Calculated properties

compound & space group & case & functional & remark & result \\
\hline
hexagonal B2Ti & No. 191 & Al diffusing interstitially & r2SCAN meta-GGA & not checked against measurements; may not be converged with the cell's size & solution energy at the highest saddle (against bulk Al) 12.01 eV \\
hexagonal Zr & No. 194 & Ag diffusing interstitially & PBEsol on r²SCAN geometries & not checked against measurements & solution energy at the highest saddle (against bulk Ag) 2.56 eV \\
WSi2 & I4/mmm & Na migration by the interstitial mechanism & PBEsol on r²SCAN geometries & not checked against measurements; may not be converged with the cell's size & solution energy at the highest saddle (against bulk Na) 10.51 eV \\
tetragonal MoSi2 & No. 139 & Ni diffusing interstitially & r2SCAN meta-GGA & not checked against measurements; may not be converged with the cell's size & solution energy at the highest saddle (against bulk Ni) 5.41 eV \\